Simulation summary

Compound & Symmetry & System & Functional & Volume [Å³/atom] \\
\hline
cesium silver antimony iodide (Cs$_{2}$AgSbI$_{6}$) & P4/mmm & at 4 GPa & PBE+D3(BJ) & 38 \\